When the bond-breaking step NH₃* → NH₂* + H* on chlorine-precovered iridium (111), 7.8 Cl nm⁻² (1.03 nm² cell) is calculated with harmonic transition-state theory on RPBE//rev-vdW-DF2 (remark: the layer rearranges into a higher form than its reference, and a lower one may exist; the search may have missed a lower arrangement of the layer), the log10(k1/s⁻¹), forward step, T = 200 °C is -7.1, the log10(k1/s⁻¹), forward step, T = 300 °C is -3.5, the log10(k1/s⁻¹), forward step, T = 400 °C is -0.9, the log10 kb (s⁻¹ per site, unit coverages) at 300 °C is 9.6 and the base-10 logarithm of the reaction probability per incident gas molecule at 300 °C, if not blocked by the layer is -13.7.
When H loss from adsorbed CH₃CH₂OH to give CH₂CH₂OH* and H* on Ru(0001) after preadsorption of 1.9 C5H5 per nm² (1.59 nm² cell) is calculated with harmonic transition-state theory on r2SCAN+rVV10//rev-vdW-DF2 (remark: the same calculation in rev-vdW-DF2 missed its lab check on clean surfaces' barriers), the log10(k1/s⁻¹), forward step, T = 200 °C is 6.1, the log10(k1/s⁻¹), forward step, T = 300 °C is 7.2, the log10(k1/s⁻¹), forward step, T = 400 °C is 7.9 and the log10 kb (s⁻¹ per site, unit coverages) at 300 °C is 3.9.
We ran harmonic transition-state theory on rev-vdW-DF2 on the reaction MoO2I2* + H* → MoO2I* + HI* on Mo(111) (remark: this method missed its lab check on barriers; a bond is so stretched that an adsorbate may be little more than its pieces; no saddle, and the path may rise further) and found that its log10(kf/s⁻¹) at 200 °C, per site at unit coverages is -10.8, its log10(kf/s⁻¹) at 300 °C, per site at unit coverages is -6.5 and its log10(kf/s⁻¹) at 400 °C, per site at unit coverages is -3.5.
We ran harmonic transition-state theory on r2SCAN+rVV10//rev-vdW-DF2 on the reaction Rh(acac)(cod)* → Rh(acac)* + cod* on Rh(100) (acac: acetylacetonate, cod: 1,5-cyclooctadiene) (remark: the same calculation in rev-vdW-DF2 missed its lab check on barriers; only an estimate, as no saddle converged) and found that its log10(k1/s⁻¹), forward step, T = 200 °C is -5.1, its log10(k1/s⁻¹), forward step, T = 300 °C is -1.7, its log10(k1/s⁻¹), forward step, T = 400 °C is 0.6, its log10 kb (s⁻¹ per site, unit coverages) at 300 °C is -3.3 and its log10 of the reactive sticking probability at 300 °C is 0.0.
When CH₂OH(a) → CH₂(a) + OH(a) at the Al-terminated Ni₂Al₃(101̄1) surface is calculated with harmonic transition-state theory on RPBE//rev-vdW-DF2, the log10(k1/s⁻¹), forward step, T = 200 °C is 8.5, the log10(k1/s⁻¹), forward step, T = 300 °C is 9.4, the log10(k1/s⁻¹), forward step, T = 400 °C is 10.1 and the log10 kb (s⁻¹ per site, unit coverages) at 300 °C is -7.4.
When CCHCHCHCCC(a) → CCHCHCHC(a) + C2(a), RuAl(110), Al/Ru termination is calculated with harmonic transition-state theory on optB88-vdW//rev-vdW-DF2 (remark: the same calculation in rev-vdW-DF2 missed its lab check on barriers), the log10(k1/s⁻¹), forward step, T = 200 °C is 5.9, the log10(k1/s⁻¹), forward step, T = 300 °C is 7.1, the log10(k1/s⁻¹), forward step, T = 400 °C is 8.0 and the log10 kb (s⁻¹ per site, unit coverages) at 300 °C is 4.6.